DFT results

| Formula | Space group | Theory | Result |
|---|---|---|---|
| Ba₂CaSe₃ | P3̄m1 | r2SCAN meta-GGA | density 4.630 g/cm³; mean distance to the nearest neighbour 3.175 Å; lattice constant a 4.527 Å; lattice constant c 11.15 Å; mean distance from the Se site to its 6 nearest neighbours 3.210 Å |
| RuAl₃ | P4₂/mnm | r2SCAN meta-GGA | density 4.378 g/cm³; mean distance to the nearest neighbour 2.443 Å; lattice constant a 6.493 Å; lattice constant c 6.551 Å; mean distance from Al to its 2 nearest neighbours 2.479 Å |